| compound | symmetry | method | min. optical phonon freq. at Γ (imag. as negative) [1/cm] |
|---|---|---|---|
| Li2MgZnBi2 | P-4m2 | PBEsol | 37.64 |